DD-r2SCAN gives the Zn-vacancy pair (Zn_Ga–V_As) in gallium(III) arsenide (GaAs) (net spin 1 μB at charge -1 and 0 μB at charge -2) (remark: one charge is never the lowest (negative U); such values missed their lab check) a vertical photoionization energy for electron emission from charge state -2 of 0.68 eV and a vertical photoluminescence energy for hole capture at charge -2 of 0.67 eV.
HISS predicts that a Ni substitutional on Zr in m-zirconium oxide (net spin 1 μB at charge +1 and 2 μB at charge 0) (remark: the same atoms are lower as another defect; a lower electronic state was found; the host also self-traps holes; such values missed their lab check) has a vertical optical ionization energy, hole to the valence band, initial charge state +1 of 2.22 eV.
DFT-r2SCAN gives the Ti-Li pair (Ti_Hf–Liᵢ) in monoclinic hafnium dioxide (P2₁/c) (net spin 1 μB at charge 0 and 2 μB at charge -1) (remark: such energies were too low in their lab check) a vertical photoionization energy for electron emission from charge state -1 of 1.31 eV.
DFT-HSE06 gives an Os substitutional on Ti in rutile titania (P4₂/mnm) (net spin 1 μB at charge -1 and 0 μB at charge -2) (remark: the spin is unsure; depends on the cell's size; such energies were too low in their lab check) a vertical photoionization energy for electron emission from charge state -2 of 0.88 eV.
DFT-HSE06 predicts that Si on Ga's site next to a vacancy of Ga in InGaZnO4 (P2/m) (with its cations ordered, net spin 1 μB at charge +1 and 0 μB at charge 0) (remark: one charge is never the lowest (negative U); such energies were too low in their lab check) has a vertical photoionization energy for electron emission from charge state 0 of 2.77 eV and a vertical photoluminescence energy for hole capture at charge 0 of 0.25 eV.
HISS gives a vacancy of Sn in rutile SnO2 (P42/mnm) (net spin 1 μB at charge -3 and 0 μB at charge -4) (remark: an unsure charge correction; such values missed their lab check) a vertical photoionization energy for electron emission from charge state -4 of 2.30 eV and a vertical photoluminescence energy for hole capture at charge -4 of 1.75 eV.
DD-r2SCAN gives an Al interstitial in aluminum nitride (AlN) (net spin 0 μB at charge +1 and 1 μB at charge 0) (remark: such values missed their lab check) a vertical photoionization energy for electron emission from charge state 0 of 2.11 eV, a vertical photoluminescence energy for hole capture at charge 0 of 4.54 eV and a vertical optical ionization energy, hole to the valence band, initial charge state +1 of 6.62 eV.
DFT-HSE06 gives a B interstitial in diamond (carbon) (net spin 0 μB at charge -1 and 1 μB at charge -2, in a metastable form at charge -1) (remark: the same atoms are lower as another defect; such energies were too low in their lab check) a vertical photoionization energy for electron emission from charge state -2 of 0.61 eV, a vertical photoluminescence energy for hole capture at charge -2 of 4.68 eV and a vertical optical ionization energy, hole to the valence band, initial charge state -1 of 5.26 eV.
DFT-HSE06 gives a Si interstitial in silicon (Si) (net spin 0 μB at charge 0 and 1 μB at charge -1) (remark: such energies were too low in their lab check) a vertical photoionization energy for electron emission from charge state -1 of 0.09 eV and a vertical photoluminescence energy for hole capture at charge -1 of 1.05 eV.
HISS gives a N substitutional on O in rhombohedral perovskite lanthanum aluminum oxide (net spin 0 μB at charge +3 and 1 μB at charge +2, in a metastable form at charge +2) (remark: it has rearranged away from the named sites; one charge is never the lowest (negative U); such values missed their lab check) a vertical photoionization energy for electron emission from charge state +2 of 2.57 eV and a vertical photoluminescence energy for hole capture at charge +2 of 3.59 eV.
HISS gives a Sc substitutional on Mg in magnesia (MgO) (net spin 0 μB at charge +1 and 1 μB at charge 0) (remark: such values missed their lab check) a vertical photoionization energy for electron emission from charge state 0 of 2.37 eV and a vertical photoluminescence energy for hole capture at charge 0 of 5.44 eV.
DFT-HSE06 gives a Sn substitutional on La in A-lanthanum(III) oxide (net spin 0 μB at charge -1 and 1 μB at charge -2, in a metastable form at charge -1) (remark: one charge is never the lowest (negative U); such energies were too low in their lab check) a vertical photoionization energy for electron emission from charge state -2 of 2.17 eV.